{"formula": "low-density amorphous structure of InGaZnO4 at 5.53 grams per cubic centimetre", "case": "Zn atom (bonded to 5 O; 3.92 Å from the defect) at an O vacancy (charge 0; the missing O was bonded to 1 In, 2 Ga and 1 Zn; nearest metals Zn at 1.5 Å, Ga at 1.7 Å, Ga at 2.3 Å, In at 2.4 Å and Ga at 3.7 Å)", "xc": "HSE06 on r2SCAN geometries", "remark": "such values missed their lab check; a learned potential made the glass", "C_Q (e²qQ/h) of ⁶⁷Zn [MHz]": 31.2}